Computed values

HgS$_2$Zn (space group No. 115)
functional: WC
remark: doubtful: it includes the strain energy of another functional's geometry
energy of mixing from ZnS and HgS in the F-43m structure: 18.43 meV/atom

Hg$_3$S$_4$Zn (space group No. 215)
functional: PBEsol
energy of mixing from ZnS and HgS in the F-43m structure: 12.94 meV/atom